{"formula": "one nickel atom incorporated substitutionally on the titanium sublattice 4.2 Å beneath the C49-TiSi2(021) surface terminated by silicon", "case": "a<c<b cell choice", "xc": "rev-vdW-DF2", "remark": "this method missed its lab check on pure metals; the real surface would probably be partly covered by its own adatoms", "energy of substituting an atom from ferromagnetic solid nickel for titanium, with the removed atom going to solid titanium [eV]": 2.54, "impurity segregation energy, E(this site) − E(same site type 4.5 Å deep) [eV]": 0.07}
{"formula": "Si/Ti-terminated TiSi(210) with one Ti atom 5.1 Å below the surface replaced by As", "case": "lattice constants b < c < a", "xc": "RPBE on rescaled rev-vdW-DF2 geometries", "remark": "the same calculation in rev-vdW-DF2 missed its lab check on pure metals", "substitution energy E_sub with AsH3 gas minus 3/2 H2 as the As reservoir and solid Ti as the Ti reservoir [eV]": 3.46}
{"formula": "Mg substituted for one N atom 0.8 Å below the N-terminated ε-TaN(10-11) surface", "case": "off-site relaxation of Mg", "xc": "r2SCAN+rVV10 on rescaled rev-vdW-DF2 geometries", "remark": "the same calculation in rev-vdW-DF2 missed its lab check on pure metals", "E_sub(Mg_N), references solid Mg and gaseous NH3 − 3/2 H2 [eV]": 1.33}